Calculated properties

Compound; Symmetry; Case; Theory; Theoretical band gap Eg [eV]
CdHgZnTe3; Imm2; +3% biaxial strain in the (001) plane; r2SCAN; 0.6